Computed values

crystal	system	theory	remark	result
InGaZnO4 in the amorphous state	O atom (bonded to 2 In and 1 Ga; 3.87 Å from the defect) at interstitial H (charge +1; as a hydroxyl; nearest metals Ga at 2.4 Å, Ga at 2.5 Å, In at 2.5 Å, In at 2.6 Å and Zn at 3.3 Å)	r2SCAN meta-GGA	such values missed their lab check; a learned potential made the glass	quadrupole coupling C_Q of ¹⁷O -4.15 MHz; field-gradient asymmetry η 0.87
otherwise H-covered Si(001)-2×1	band of the symmetric Si-H stretch of SiH3 bonded to Si (one mode per cell) at the reacting site after the step Si2H6(g) → SiH3* + SiH3* (at the two atoms of one dimer (bare Si and bare Ge)), 2.4 nm² cell	r2SCAN+rVV10	the product may have lower forms	harmonic wavenumber 2191 cm-1; anharmonic wavenumber (Morse estimate) 2114 cm-1; harmonic wavenumber with D in place of H 1559 cm-1
amorphous mixed oxide of indium, gallium and zinc in the atomic proportions 3:2:1	O atom (neighbours Ga at 1.82 Å (which has 3 O), In at 2.14 Å (6 O), In at 2.17 Å (6 O); 2.98 Å from the defect) at an O vacancy (charge +1; the missing O was bonded to 1 In and 2 Ga; nearest metals Ga at 1.8 Å, Ga at 2.1 Å, In at 2.6 Å, Ga at 3.3 Å and Zn at 3.6 Å)	HSE06 on r2SCAN geometries	a learned potential made the glass; it may ionize in a larger cell; this form is never the stable one in HSE06	net s spin on the atom (in its PAW sphere) 0.005 electrons; net p spin on the atom (in its PAW sphere) 0.035 electrons
gas-phase reaction PH2(OSiMe3) → PH + SiMe3(OH)	-	PBE0-D3(BJ)	-	magnitude of the transition state's imaginary frequency 1473 cm-1; P-H distance in the transition state (breaking bond) 1.617 Å; P-O distance in the transition state (breaking bond) 1.907 Å; O-H distance in the transition state (forming bond) 1.172 Å
amorphous mixed oxide of indium, gallium and zinc in the atomic proportions 1:3:2	In atom (neighbours O at 2.04, 2.11, 2.11, 2.18 and 2.20 Å; nearest metal Zn at 2.97 Å; 4.32 Å from the defect) at an O vacancy (charge +1; the missing O was bonded to 1 In, 1 Ga and 2 Zn; nearest metals Ga at 1.6 Å, Zn at 1.9 Å, Zn at 2.3 Å, In at 2.7 Å and Ga at 3.5 Å)	HSE06 on r2SCAN geometries	a learned potential made the glass; this form is never the stable one in HSE06	net s spin on the atom (in its PAW sphere) 0.002 electrons; net p spin on the atom (in its PAW sphere) 0.002 electrons; net d spin on the atom (in its PAW sphere) 0.001 electrons
reaction hfac* → CHC(CF3)O* + CF3CO* on Rh(211)	hfac: hexafluoroacetylacetonate	harmonic transition-state theory on rev-vdW-DF2	this method missed its lab check on barriers	log10 of the forward rate constant in s⁻¹ (200 °C) 5.5; log10 of the forward rate constant in s⁻¹ (300 °C) 7.0; log10 of the forward rate constant in s⁻¹ (400 °C) 8.0; log10 of the backward rate constant in s⁻¹ (300 °C, per site at unit coverages) 5.8
gas-phase abstraction Pt(CH3)2(cod) + OH → Pt(CH2)(CH3)(cod) + H2O	cod: 1,5-cyclooctadiene	ωB97X-D3(BJ)	-	reaction entropy at 298 K and 1 bar 12.7 J/(mol K); zero-point contribution to the reaction enthalpy -0.9 kJ/mol
β-Si3N4	oxygen at an interstitial site, net spin 0 μB at charge 0 and 1 μB at charge -1	DD-r2SCAN	a lower electronic state was found; one charge is never the lowest (negative U); the carrier changes its orbital on the way; such barriers missed their lab check, and real ones can be far lower	Marcus capture barrier (electron capture at charge 0) 0.02 eV; classical capture barrier from the configuration-coordinate curves (hole capture at charge -1) 0.00 eV; Marcus capture barrier (hole capture at charge -1) 0.02 eV
Mo(CH2CHCH2)Cp adsorbed on Mo(111)	-	optB88-vdW//rev-vdW-DF2	the same calculation in rev-vdW-DF2 missed its lab check	formation energy (against Mo(s), CH4(g) and H2(g)) 5.56 eV
neutral loss of SiH3 on electron ionization of gaseous Al(SiH3)Cl2 (products: AlCl2⁺ + SiH3 + 2 e⁻)	-	r2SCAN-D4//ωB97X-D3(BJ)	not checked against measurements	thermochemical threshold energy at 0 K 10.74 eV
the gas-phase reaction PtMe2(cod) → PtMe2 + cod	cod: 1,5-cyclooctadiene	ωB97M(2)//PBE0-D3(BJ)	not checked against measurements	bond dissociation enthalpy at 298 K 259.9 kJ/mol
the reaction SiHOC(CF3)(CHC(CF3)(O))* → hfac* + SiH* on Ru(0001)	hfac: hexafluoroacetylacetonate	optB88-vdW//rev-vdW-DF2	the same calculation in rev-vdW-DF2 missed its lab check	activation barrier from the adsorbed reactant 0.34 eV
In2O3 in the amorphous state	O atom (bonded to 4 In; 2.82 Å from the defect) at interstitial H (charge -1; as a hydroxyl; nearest metals In at 2.6 Å, In at 2.7 Å, In at 2.8 Å, In at 2.9 Å and In at 2.9 Å)	r2SCAN meta-GGA	not checked against measurements; a learned potential made the glass; it may ionize in a larger cell; metals trap two of the electrons, and in HSE06 such forms are almost never as stable as charge +1; includes a lasting rearrangement of the glass; without the cell's charged background, about 0.2 eV higher per unit of positive charge; with the core hole its sign may differ	initial-state O 1s binding-energy shift (relative to its element's mean in the defect-free film) 0.01 eV; initial-state O 1s binding-energy shift (relative to the same atom without the defect) 0.15 eV
gaseous W(OH)4	name: tetrahydroxotungsten	ωB97M-V//ωB97X-D3(BJ)	-	change in the cation's energy on relaxing from the neutral's geometry -0.68 eV
isolated slab of 6 cation layers cleaved from bulk rutile TiO2 (P42/mnm) along the (100) plane	2×2 cell, with 3 HCl taken up on each face per 54 Å² cell	r2SCAN on r2SCAN+rVV10 geometries	not checked against measurements; sensitive to the arrangement of H	magnitude of the difference between its faces' vacuum levels 0.07 eV
reactant complex (RC) for MoOF4 + SiH3OH → MoO(OSiH3)F3 + HF in the gas phase	singlet; second reactant: a molecular model of a lone silanol, in its smallest model; surface modeled: silica	ωB97X-D3(BJ)	-	Mo-F distance (bond that the reaction breaks) 1.85 Å; Mo-F Mayer bond order (bond that the reaction breaks) 0.89; H-O distance (bond that the reaction breaks) 0.96 Å; H-O Mayer bond order (bond that the reaction breaks) 0.93; Mo-O distance (bond that the reaction forms) 2.37 Å; Mo-O Mayer bond order (bond that the reaction forms) 0.24
MoN/o-Hf0.5Zr0.5O2/MoN stack in short circuit ((001)-oriented Pca2_1 film, Mo-terminated (0001) electrodes)	8 cation planes thick, ordered alloy, NiAs-type MoN strained to fit the film, abrupt single-domain model, polarization counted from cubic fluorite	LDA on r2SCAN+rVV10 geometries	not checked against measurements; the electrode is strained by up to 8.1%	out-of-plane electric field in the film (negative if it opposes the polarization) 4.0 MV/cm
gas-phase reaction Al(CH3)Cl2 → AlCl2 + CH3	-	r2SCAN+rVV10//PBE0-D3(BJ)	not checked against measurements	reaction enthalpy at 298 K 323.4 kJ/mol
amorphous mixed oxide of indium, gallium and zinc in the atomic proportions 3:1:1	Zn atom (bonded to 4 O at 1.99 to 2.08 Å), defect-free, quenched sample 4	LAK on r2SCAN geometries	such values missed their lab check; a learned potential made the glass	quadrupole coupling C_Q of ⁶⁷Zn 11.1 MHz
hexagonal La2O3	vacant oxygen site, on the O site with 4 La neighbours at a mean 2.39 Å, net spin 1 μB at charge -1 and 2 μB at charge -2, in a metastable form at charge -1	HISS	one charge is never the lowest (negative U); the spin is unsure; the host also self-traps holes; such values missed their lab check	vertical emission energy if radiative (hole capture at charge -2) 4.63 eV
amorphous indium zinc oxide with an atomic In:Zn ratio of 1:2	O atom (bonded to 2 In and 2 Zn; 3.42 Å from the defect) at interstitial H (charge -1; as a hydroxyl; nearest metals In at 2.6 Å, Zn at 2.7 Å, In at 2.8 Å, Zn at 2.8 Å and Zn at 2.9 Å)	HSE06 on r2SCAN geometries	such values missed their lab check; a learned potential made the glass; metals trap two of the electrons, and in HSE06 such forms are almost never as stable as charge +1; includes a lasting rearrangement of the glass	quadrupole coupling C_Q of ¹⁷O 2.08 MHz
gas-phase dissociative ionization e⁻ + TaF5(OMe2) → TaF5⁺ + Me2O + 2 e⁻	-	r2SCAN-D4//ωB97X-D3(BJ)	not checked against measurements	thermochemical threshold energy at 0 K 14.40 eV
a-Al2O3 functionalized with OH at 7.2 groups/nm²	surface O atom (bonded to H and Al, and to Al of the adsorbate; 0.5 Å below the adsorbate-free surface's top heavy atom) beside intact adsorbed AlEt3, coverage 0.90 per nm²	r2SCAN+rVV10	one small patch, and a learned potential made the glass; the surface is metastable, as it has a lower form	bond length O-H 0.96 Å; bond length O-Al 1.85 Å; bond length O-Al (to the adsorbate) 1.89 Å
cyclo[C(CH2CH3)CH2CH2CH2CH2]* → cyclo[C(CH2CH3)CH2CH2CH2CH]* + H* on the Al-terminated (100) surface of RuAl	-	harmonic transition-state theory on optB88-vdW//rev-vdW-DF2	the same calculation in rev-vdW-DF2 missed its lab check on barriers	log10 of the forward rate constant in s⁻¹ (200 °C) 3.1; log10 of the forward rate constant in s⁻¹ (300 °C) 4.9; log10 of the forward rate constant in s⁻¹ (400 °C) 6.2; log10 of the backward rate constant in s⁻¹ (300 °C, per site at unit coverages) 4.8